Crystal	Symmetry	Case	Method	Remark	Formation energy [eV atom⁻¹]
LaYS2	R-3m	-	PBEsol	-	-2.21
monoclinic Ba2ZnO3	C2/c, monoclinic	-	r²SCAN+rVV10	-	-2.52
tetragonal Ta4NiP	P4/mcc, tetragonal	-	HSE06	doubtful: it includes the strain energy of another functional's geometry	-0.53
tetragonal Zr4MoC4	I4/m, tetragonal	-	PBEsol	-	-0.74
monoclinic ordered BaPdSe0.5S1.5	Pm, monoclinic	-	PBEsol	-	-1.26
trigonal HfZrNbS6	P312, trigonal	sheet, layer number N = 1	r²SCAN+D3(BJ)	-	-1.54
tetragonal LaAu2Ag2	I4/mmm, tetragonal	-	optB88-vdW	-	-0.43
tetragonal Ti3TaCo8	P-4m2, tetragonal	-	PET-OMat-S (machine-learned potential)	-	-0.29
orthorhombic YTaN2O	Ima2, orthorhombic	-	LDA	doubtful: it includes the strain energy of another functional's geometry	-2.51
tetragonal LaAgOSe	P4/nmm, tetragonal	-	r²SCAN+D3(BJ)-ATM	-	-2.24
KCNSe	P21/c	-	PET-MAD-S 1.6 (machine-learned potential)	-	-0.46
tetragonal Rb2NaZrOF5	I4mm, tetragonal	-	PBEsol	-	-3.13
triclinic Pt6Ag3AuCu4	P1, triclinic	-	PET-OMAD-S (machine-learned potential)	-	0.00
SrCaPI	R3m	-	MS1	doubtful: it includes the strain energy of another functional's geometry	-1.56
Mg4GaSn	P4/mmm	-	PBEsol	-	-0.14
orthorhombic K2CuNbSe4	Fddd, orthorhombic	-	PET-MAD-S 1.6 (machine-learned potential)	-	-1.12